DFT results

* KNaAs3 (potassium sodium arsenide) (Fmmm, #69): r²SCAN+rVV10 volume 26.9 Å³ per atom
* V2FeCoIr2Al2 (P-4m2, #115): r2SCAN meta-GGA volume 13.0 Å³ per atom